Simulation summary

WBiNaTeO8 (space group I-4, tetragonal) | r²SCAN | E_f -1.68 eV per atom
Mo2Ni8Pd (space group C2/m) | r²SCAN | E_f 0.04 eV per atom
SnInCa (space group P6_3/mmc, hexagonal) | r²SCAN | E_f -0.56 eV per atom
RhNa2P2 (space group P4/mbm, tetragonal) | r²SCAN | E_f -0.69 eV per atom
AuAsTe (space group Cm, monoclinic) | r2SCAN+rVV10 | E_f 0.01 eV per atom
V5ZnAl4 (space group P4/mmm) | r²SCAN | E_f -0.27 eV per atom
Cr2CdRb3Cl9 (space group P-3m1, trigonal) | r2SCAN+U+rVV10 | E_f -1.74 eV per atom
CoNa2S2 (space group Ibam, orthorhombic) | r²SCAN | E_f -0.98 eV per atom
BiAu2Sc2 (space group P4/mbm, tetragonal) | r²SCAN | E_f -0.71 eV per atom
FeTa4Si (space group P4/mcc, tetragonal) | r²SCAN | E_f -0.31 eV per atom
ordered ZrNi2In0.5Ga0.5 (space group P-3m1, trigonal) | r²SCAN | E_f -0.50 eV per atom
C19H11N3 (space group P-1, triclinic) | r2SCAN+rVV10 | E_f 0.18 eV per atom
MnSb2Se4 (space group C2/m, monoclinic) | r2SCAN+rVV10 | E_f -0.47 eV per atom
UAcCa2S6 (space group R3, rhombohedral) | r2SCAN+rVV10 | E_f -2.10 eV per atom
WTl2CsBr8 (space group P2/m, monoclinic) | r2SCAN+U+rVV10 | E_f -0.88 eV per atom
Al2Mg15Sr2 (space group R-3m, rhombohedral) | r²SCAN | E_f -0.04 eV per atom